Simulation summary

compound & symmetry & system & method & result \\
\hline
CaIrSn$_2$ & Cmcm & - & the Boltzmann equation for a metal (on r2SCAN's electron-phonon coupling, with PBEsol's spin-orbit correction) & electron MFP at room temperature (r²SCAN, incl. SOC correction if any) 8.4 nm; phonon-limited electrical resistivity at room temperature 27.24 μΩ·cm; r2SCAN resistivity of a square wire of width 8 nm at room temperature, including any spin-orbit correction 32.6 μΩ·cm; r2SCAN Drude scattering time τ of electrons at room temperature, including any SOC correction 13.0 fs; resistivity along the most resistive direction divided by that along the least resistive (r²SCAN, any spin-orbit correction included) 2.29; phonon-limited resistivity at room temperature along the most conductive direction (r2SCAN, with any spin-orbit correction) 18.50 μΩ·cm \\
CuV$_4$O$_{11}$ & Cm & - & r2SCAN+U & density ρ 3.99 g/cm^3; formation energy with respect to competing phases 32 meV/atom \\
Sc$_3$MgIr$_2$ & P4/mmm & - & r2SCAN & net magnetic moment μ 0.00 μ_B/atom \\
GeMo2O8 & P2/c & - & r2SCAN & mean atomic volume 11.2 A^3/atom \\
TiCoGa$_5$ & P4/mmm & - & r2SCAN & E$_f$ -0.32 eV atom⁻¹ \\
Sr$_3$Nb$_2$O$_7$ & Cmcm & - & r2SCAN, harmonic & r2SCAN frequency of the lowest optical mode at Γ (negative values denote imaginary frequencies) 49 cm-1; highest zone-centre mode frequency from r²SCAN, neglecting LO–TO splitting 739 cm-1; lowest r2SCAN phonon frequency at zone-boundary points q = G/2 (negative if imaginary) -33 cm-1; r2SCAN imaginary soft-mode frequency (most negative value, 0 if none) -33 cm-1; highest lattice vibrational frequency from the r2SCAN meta-GGA 739 cm-1 \\
BaBi$_2$O$_6$ & P$\bar{3}$1m & - & r2SCAN & optical dielectric constant calculated with r2SCAN 3.97 \\
niobium tetraiodide & Cmc2$_1$ & - & r2SCAN+rVV10 & mean atomic volume 36.4 A^3/atom \\
Fe$_{13}$Ir$_3$ & P4/mmm & (211) surface plane & r2SCAN & surface energy γ 2.69 J m-2 \\
Ti$_7$Nb$_3$Ga$_3$Sb$_3$ & P$\bar{6}$2m & - & r2SCAN+rVV10 & density ρ 7.06 g/cm^3; formation energy with respect to competing phases 80 meV/atom; crystal binding energy relative to isolated atoms 5.02 eV atom⁻¹; DOS at the Fermi level 0.61 per eV per atom \\
ordered ZnTe$_{0.5}$Se$_{0.5}$ & R3m & - & Boltzmann equation in r2SCAN & fraction of the phonon thermal conductivity carried by interband tunneling at room temperature (r2SCAN BTE) 0.66 %; highest-to-lowest directional ratio of lattice thermal conductivity κ$_l$ at room temperature obtained by solving the BTE with r2SCAN force constants 1.05; smallest eigenvalue of the κ$_L$ tensor at room temperature (r2SCAN-BTE) 10.89 W/(m·K); r2SCAN Boltzmann-equation mean phonon linewidth relative to frequency at room temperature 1.05 %; orientationally averaged κ$_{lat}$ at room temperature from r2SCAN 11.22 W/(m·K) \\
BaO3 & P-421m & - & r2SCAN & mean atomic volume 14.6 A^3/atom \\
half-Heusler MgCuSb & F$\bar{4}$3m & - & r2SCAN, from the Fermi surface & mean free-carrier plasma frequency ω$_{pl}$ 2.22 eV \\
Hf$_2$ZrC$_3$ & P$\bar{3}$m1 & - & r2SCAN & mean atomic volume 12.7 A^3/atom \\
Nb$_2$Te & P4/nmm & - & rev-vdW-DF2 & net magnetic moment μ 0.00 μ_B/atom \\
ZrTe & P-6m2 & - & G0W0@r2SCAN & G0W0 electron lifetime at 2 eV 7.0 fs; single-shot GW inelastic MFP of excited electrons at 2 eV 3.0 nm; single-shot GW inelastic MFP of excited electrons at 5 eV 1.0 nm; τ$_h$ at 2 eV (G₀W₀) 7.4 fs; G0W0 hole inelastic mean free path at 2 eV 2.97 nm \\